First-principles data

We ran r2SCAN+U+rVV10 on Cr2TaO6 in C2/m and found that its net spin moment is 0.0 μB/atom. We ran r2SCAN+rVV10 on K3CdTl5 in Cmcm and found that its net spin moment is 0.0 μB/atom. When GaAlS3 in Cc is calculated with r2SCANh, the net spin moment is 0.0 μB/atom. We ran r2SCAN on Tl2SnS3 in C2/m and found that its net spin moment is 0.0 μB/atom. When Cs2TiSe3 in Cmcm is calculated with HSEsol, the net spin moment is 0.0 μB/atom. When SrCuMn2O6 in C2/m is calculated with PBE, the net spin moment is 0.0 μB/atom. We ran r2SCAN on jeppeite (potassium hexatitanate) and found that its net spin moment is 0.0 μB/atom. We ran r2SCAN on LaY2N3 in I4/mmm and found that its net spin moment is 0.0 μB/atom.